{"formula": "BaCaEuSb2", "sg": "Cmc21", "xc": "r²SCAN+U", "average on-site plus induced spin moment μ_s per Eu [μ_B]": 6.95}
{"formula": "CeRh2P2", "sg": "P4/nmm", "xc": "r2SCAN", "elastic modulus c11 [GPa]": 251, "elastic modulus c12 [GPa]": 106, "elastic modulus c13 [GPa]": 118, "elastic modulus c33 [GPa]": 271, "elastic modulus c44 [GPa]": 85.9, "elastic modulus c66 [GPa]": 49.3}
{"formula": "TaCoAl5", "sg": "P4/mmm", "xc": "r2SCAN", "imaginary dielectric function ε_2 (interband only) at 0.5 eV": 73, "imaginary dielectric function ε_2 (interband only) at 0.75 eV": 23, "imaginary dielectric function ε_2 (interband only) at 1 eV": 18, "imaginary dielectric function ε_2 (interband only) at 1.25 eV": 17, "imaginary dielectric function ε_2 (interband only) at 1.5 eV": 17, "imaginary dielectric function ε_2 (interband only) at 2 eV": 18}
{"formula": "Mg14ZrCu", "sg": "P-6m2", "xc": "r2SCAN", "reflectance (λ = 450 nm) [%]": 75, "reflectance (λ = 550 nm) [%]": 75, "reflectance (λ = 633 nm) [%]": 78, "reflectance (λ = 650 nm) [%]": 78}